Computed values

According to PET-OMAD-S (machine-learned potential), Zr3Pt4Sb4 [I-42m, No. 121] has a bulk modulus of 112 GPa.
At the rigid-ion Morse (force field) level, Sr4TiSnO8 [C2/m, No. 12] (remark: doubtful) shows a bulk modulus of 115 GPa.
At the DFT-LDA level, BiGaO2S [P4mm, No. 99] shows a bulk modulus of 113 GPa.
According to HSE06 hybrid DFT, SnPbSi [P3m1, No. 156] has a bulk modulus of 46 GPa.